| formula | space group | case | functional | result |
|---|---|---|---|---|
| Al2Se3S2 | Cm, #8 | ε = +2% along [010], all other strain components zero | r²SCAN | conduction-band effective mass 0.68 m_0 |
| ordered Zr0.5Ti0.5N | C2, #5 | (010)-plane biaxial strain: -3% | HSE | electronic DOS in a window of about ±0.4 eV centered on the Fermi energy 0.302 states/eV per atom |